Simulation summary

According to DFT (r2SCAN), tetragonal LaY₃Sc₄Sb₄ (I4mm, no. 107) has a volume of 26.5 Å³/atom.
According to MS2, cubic MgZrIrMn (F4̄3m, no. 216) has a density of states within about 0.2 eV of the Fermi level of 0.538 states/eV per atom, a mean Fermi velocity of 3.326 10⁵ m/s, a spin polarisation near the Fermi level of 7.76 % and a largest spin moment on one atom of 3.737 μB.
At the DFT-PBEsol level, monoclinic NaInSTe (Cc, no. 9) shows a static permittivity of 9.5.
According to DFT (r2SCAN), tetragonal NiCo₂Al₃ (P4/mmm, no. 123) has a density of 6.240 g/cm³, a mean distance to the nearest neighbour of 2.452 Å, a lattice constant a of 2.829 Å, a lattice constant c of 8.566 Å and a mean distance from the Ni site to its 12 nearest neighbours of 2.589 Å.